First-principles data

| Compound | Space group | System | Theory | Result | measured |
|---|---|---|---|---|---|
| Mn2FePd8 | C2/m, No. 12 | - | r2SCAN meta-GGA | volume 15 Å³ per atom | - |
| MgPdAs | P4/nmm, No. 129 | - | r2SCAN meta-GGA | energy of formation -0.6 eV per atom | - |
| BaPd5P3 | Cmcm, No. 63 | - | r2SCAN meta-GGA | states at the Fermi level per eV per atom of its element (Ba 5d) 0.27; states at the Fermi level per eV per atom of its element (Pd 4d) 0.32; states at the Fermi level per eV per atom of its element (P 3p) 0.47 | - |
| ScTi4Se8 | C2, No. 5 | - | HSE06 hybrid DFT | sizes of the largest moments within atomic spheres (Ti) 0.77 μB | - |
| Y2IrSn4 | Amm2, No. 38 | 193Ir Mössbauer spectrum | r2SCAN meta-GGA | isomer shift against Ir metal (Ir) -0.38 mm/s | - |
| BaSrBiFeO6 | F-43m, No. 216 | - | r²SCAN+U | largest spin moment within a sphere 3.92 μB | - |
| Ag8Ge | I4/mmm | - | r2SCAN meta-GGA | absorption of a small sphere in water (400 to 700 nm) 23 μm²/μm³; absorption of a small sphere in water (700 to 1350 nm) 1.9 μm²/μm³ | - |
| CuPdRh2O6 | Cmmm, No. 65 | - | r²SCAN+U | electrons per atom (filled shells, Cu 3d) 9.3; band centre from the Fermi level (filled shells, Cu 3d) -3.79 eV; electrons per atom (filled shells, Pd 4d) 8.3; band centre from the Fermi level (filled shells, Pd 4d) -3.07 eV; electrons per atom (filled shells, Rh 4d) 7.0; band centre from the Fermi level (filled shells, Rh 4d) -3.09 eV | - |
| Y2ScRhAl3Si2 | Amm2, No. 38 | - | r2SCAN meta-GGA | interband ε2 (3 eV) 16; interband ε2 (5 eV) 8.4 | - |
| Y2Rh2Ir3B4 | Fmmm, No. 69 | 193Ir Mössbauer spectrum | r2SCAN meta-GGA | mean isomer shift against Ir metal -0.10 mm/s | - |
| bismuth titanate | Cc, No. 9 | - | r²SCAN shifted to the HSE06 gap | refractive index at 589 nm (at 18° from c) 2.45; refractive index at 589 nm (at 18° from a) 2.46; refractive index at 589 nm (along b) 2.51 | Bi4Ti3O12 (phase not stated): refractive index = 2.6725 (at 589 nm) |
| K3Al2Bi3 | Cmcm | - | r²SCAN+rVV10 shifted to the HSE06 gap | refractive index at long wavelengths 3.17; electronic permittivity 10.0; refractive index at 589 nm 4.06; birefringence at long wavelengths 0.717; birefringence at 589 nm 1.408; onset of direct absorption at 1 per μm 0.86 eV | - |
| Ra2YPtO6 | Fm-3m, No. 225 | - | r2SCAN meta-GGA | calculated band gap 0.0 eV | - |
| TaWO4 | Cmmm, No. 65 | - | r²SCAN+U | mean electron mass 0.84 electron masses | - |
| Ag2AuF | P4/mmm | - | r2SCAN meta-GGA | bulk modulus 115 GPa | - |
| YPt2Au | I-4m2 | - | r2SCAN meta-GGA | mean Bader charge (Y) 1.81 e; mean Bader charge (Pt) -0.67 e; mean Bader charge (Au) -0.46 e | - |
| MgPd2Ga | Fm-3m, No. 225 | - | r2SCAN meta-GGA | elastic constant (C11) 151 GPa; elastic constant (C12) 127 GPa; elastic constant (C44) 69.0 GPa | - |
| Ce2Ni3OsSi4 | P-4m2, No. 115 | - | r2SCAN meta-GGA | net moment 0.0 μB per atom | - |
| Hf2Zn3Al | P6_3/mmc, No. 194 | - | r2SCAN meta-GGA | mean Bader basin volume (Hf) 16.9 Å³; mean Bader basin volume (Zn) 17.0 Å³; mean Bader basin volume (Al) 13.0 Å³ | - |
| RuRh2Au | P4/mmm | - | r2SCAN meta-GGA | bulk modulus 243 GPa | - |
| La2Ir3CuSb4 | P-4m2 | - | r2SCAN meta-GGA | mean Bader charge (La) 1.61 e; mean Bader charge (Ir) -1.27 e; mean Bader charge (Cu) -0.08 e; mean Bader charge (Sb) 0.16 e | - |
| NbV2Ga2 | P4/mbm, No. 127 | - | r2SCAN meta-GGA | calculated band gap 0.0 eV | - |
| Y2Cu4AuGa3 | P-4m2, No. 115 | - | r2SCAN meta-GGA | shear modulus 27.5 GPa; Young's modulus 76.0 GPa; Poisson ratio 0.38; density 8.11 g/cm³; hydrostatic bulk modulus 107 GPa; universal anisotropy index 0.70 | - |
| Mg4RhCu | P4/mmm | - | r2SCAN meta-GGA | unscreened plasma energy of free electrons 6.09 eV; least unscreened plasma energy over polarisations 5.56 eV; lowest plasmon 12.42 eV; plasmonic quality −ε1/ε2 at 633 nm 0.52; sunlight absorbed by an opaque piece 31 %; daylight through a 10 nm film 24 % | - |
| Ba2Ag5Al5 | Amm2, No. 38 | - | r2SCAN meta-GGA | nearest neighbours (Ag–Al) 2.64 Å; nearest neighbours (Ba–Ag) 3.45 Å | - |
| Pb2IBrF2 | P4mm, No. 99 | - | r²SCAN+rVV10 | energy of formation -1.8 eV per atom | - |
| SrCo2Al5 | Immm, No. 71 | - | r2SCAN meta-GGA | resistivity times mean free path along worst axis 31.0 ×10⁻¹⁶ Ω m² | - |
| Na3ThPa2Te6 | P-1, No. 2 | - | r²SCAN+rVV10 | site moments (Th) 0.36 μB | - |
| SrY3Zn4 | P4/mmm, No. 123 | - | r2SCAN meta-GGA | bulk modulus 54 GPa | - |
| Rb2Cu(H2P2O7)2·2H2O | P-1, No. 2 | - | r2SCAN meta-GGA | elastic constant (C44) 7.8 GPa; elastic constant (C55) 7.2 GPa; elastic constant (C66) 8.4 GPa; elastic constant (C14) 1.2 GPa; elastic constant (C15) 1.3 GPa; elastic constant (C16) 5.8 GPa | - |
| CoRhPd2As2 | P-4m2, No. 115 | - | r2SCAN meta-GGA | field gradient Vzz (Co) -0.87 ×10²¹ V/m²; field gradient's asymmetry (Co) 0.00; quadrupole coupling size (Co) 8.87 MHz; highest NQR line (Co) 1.90 MHz; field gradient Vzz (Rh) 1.30 ×10²¹ V/m²; field gradient's asymmetry (Rh) 0.00 | - |
| Fe2IrGe | F-43m, No. 216 | - | r2SCAN meta-GGA | states at the Fermi level 0.54 per eV per atom | - |